Calculated properties

Crystal	Symmetry	System	Method	Remark	Computed band-gap energy [eV]	observed
rhombohedral RbGeH3 (germylrubidium)	R3m	lattice parameters set to CsGeH3 values	DD-r2SCANH	-	3.31	-
tetragonal SrMoSe4	I41/a	-	LDA+U	-	0.21	-
tetragonal Sc2RhNi	P4/mmm	-	HISS	-	0.00	-
rhombohedral Ca2CdSeO6	R-3	-	r2SCAN+D3(BJ)-ATM	-	2.21	-
cubic BaSiF6 (barium fluorosilicate)	Fm-3m	-	DSH+SOC	-	14.03	-
rhombohedral LiSbTe2	R-3m	-	MVS	-	1.38	-
monoclinic In5P2AsNSb	Cm	-	r²SCAN	-	0.00	-
rhombohedral CdHg3ZnSe5	R3m	-	HSE06	-	0.32	-
tetragonal CsRbK2OI2	I4mm	-	PBEsol0	-	3.16	-
tetragonal K2HgSnSe4	I-42m	-	PBEsol+D3(BJ)	-	1.47	K2HgSnSe4 (tetragonal): band gap 2.01 eV
NaGaO2	R-3m	+3% biaxial strain in the (0001) plane, other dimensions held	DD-RSH-CAM	-	6.25	-
tetragonal ScTiPt2	P4/mmm	-	HSE06	-	0.00	-
LiO2Cl	Cmcm	at 3 GPa	evGW0@r2SCAN	-	6.48	-
monoclinic Sr2YAgSe4	P2/m	-	HSE06	-	1.64	-
InGaBP3	P3m1	-2% uniaxial strain along [0001]	HSE06	-	0.86	-
monoclinic SO3 (sulphur trioxide)	P21/c	under biaxial strain of +2.25% in the (001) plane	rVV10	-	4.66	-
rhombohedral Sc2Ga2AlN5	R3m	lattice parameters set to In2Ga2AlN5 values	r²SCAN	-	2.69	-
monoclinic AgHTe	P21/m	-	HSE06	doubtful: it relaxed to a cell whose proportions differ from the given one's by over 8%	1.35	-
orthorhombic Hf2SnGeO8	C222	-	DD-PBE0	-	5.61	-
trigonal In2Al4P3Sb3	P3m1	under biaxial strain of -3% in the (11-20) plane, other dimensions fixed	PBEsol+D3(BJ)	-	0.00	-
hexagonal Zr2AlO	P63/mmc	-	mBEEF	-	0.00	-
orthorhombic In2GaAs3	Cmc21	-	HSE06	-	0.60	-
tetragonal ScZrCoZn	P4mm	[001], [100] shear strain component = +3%	HSE06	-	0.00	-
tetragonal Nb8Ag	I4/mmm	under biaxial strain of +1% in the (001) plane, other dimensions fixed	r²SCAN	-	0.00	-